Simulation summary

w-BN(10-10) surface (P6_3mc, No. 186), 6.6 Å thick film | DFT (PBE) | ionization potential 5.73 eV
In2AlP2Sb(100) surface (Imm2, No. 44), 10.5 Å thick film | DFT (PBE) | ionization potential 4.89 eV
In3Al2PAs4(010) surface (Cm, No. 8), 4.2 Å thick film | HSE03 | ionization potential 5.70 eV
perovskite NaZnF3(001) surface, 8.1 Å thick film | DFT (PBEsol) | ionization potential 7.30 eV
K3P (P63/mmc), (0001) surface, 15.2 Å film | revPBE+D3(BJ) | ionization potential 1.94 eV
PtS2 (P-3m1), sheet, 4 layers | SCAN | ionization potential 5.49 eV
ordered PbS0.5Se0.5(100) surface (P4/nmm, No. 129), 8.6 Å thick film | DFT (PBEsol) | ionization potential 4.56 eV
HfSnO4(100) surface (P2_1/m, No. 11), 11.3 Å thick film | DFT (PBEsol) | ionization potential 7.04 eV
Cu2S, thin film exposing the (001) face, thickness of about 8 Å, with substitution of the outermost Cu by Li | HSE06 hybrid DFT | ionization potential 3.75 eV
Mg2Zn2S3Se(11-20) surface (P3m1, No. 156), 7.9 Å thick film | PBE0@PBE | ionization potential 7.21 eV
Na2LaLuS4(010) surface (C2/m, No. 12), 10.1 Å thick film | DFT (PBE) | ionization potential 4.71 eV
GaTe, two-dimensional crystal | LAK | ionization potential 5.52 eV
SbAs (R3m), (11-20) surface, 10.1 Å film | DFT-LDA | ionization potential 4.70 eV
Al5GaSb6(010) surface (Cm, No. 8), 6.6 Å thick film | DFT (PBE) | ionization potential 4.82 eV
Pt3Se5S (R3, No. 146), two-dimensional crystal, 1L | PBE+D3(BJ) (remark: doubtful) | ionization potential 5.86 eV
CdSb(001) surface (Pbca, No. 61), 8.7 Å thick film | DFT-LDA | ionization potential 4.67 eV